Calculated properties

## CoCp2 adsorbed on bare amorphous InGaZnO4, not dissociated, surface concentration 0.86E14 cm-2
r²SCAN+rVV10 results
remark: the gap nearly closes, so it's sensitive to the cell and method; one small patch, and a learned potential made the glass
shortest adsorbate–surface C–Zn distance: 2.23 Å
largest change in Co–C bond distance upon adsorption: 0.113 Å
largest adsorption-induced change in C-C bond length: -0.036 Å